According to DFT-r2SCAN, rhombohedral Cr2S3 has a heat of formation of -1.04 eV/atom. Measurements on Cr2S3 (phase not stated) find a formation enthalpy of -0.954 eV/atom (298 K).
At the DFT-r2SCAN level, rhombohedral Li3Ho5S8 (R-3m) shows a heat of formation of -2.18 eV/atom.
At the r²SCAN+rVV10 level, monoclinic InGaAsP (Cc) shows a heat of formation of -0.41 eV/atom.
According to DFT-r2SCAN, cubic CaRhH3 (Pm-3m) has a heat of formation of -0.65 eV/atom.
At the DFT-r2SCAN level, GaV2MoO6 (R3) shows a heat of formation of -2.25 eV/atom.
At the DFT-r2SCAN level, half-Heusler ScNiBi shows a heat of formation of -0.70 eV/atom.
According to DFT-r2SCAN, cubic antiperovskite Li3OBr has a heat of formation of -1.85 eV/atom.
At the r²SCAN+rVV10 level, β-ZrNBr shows a heat of formation of -1.94 eV/atom.
At the DFT-r2SCAN level, Li2ZnGeS4 (I-42m) shows a heat of formation of -1.02 eV/atom.
According to DFT-r2SCAN, rhombohedral Ba3V2O8 (R-3m) has a heat of formation of -3.15 eV/atom.
According to DFT-r2SCAN, W2B (I4/mcm) has a heat of formation of -0.27 eV/atom. As measured, it has a formation enthalpy of -66.9 kJ/mol (tetragonal, 298 K).
At the DFT-r2SCAN level, SrZr(BO3)2 (R-3) shows a heat of formation of -3.17 eV/atom.